First-principles data

When the reaction SiH3CH3* → CH3* + SiH3* on Si-terminated IrSi(011) (axes b < a < c) precovered with 7.6 Si per nm² (1.57 nm² cell) is calculated with optB88-vdW//rev-vdW-DF2 (remark: the same calculation in rev-vdW-DF2 missed its lab check on clean surfaces' barriers; the surface itself rearranges; it binds differently on the clean surface), the change in apparent activation energy relative to the clean surface, both measured from the gas phase is -0.05 eV.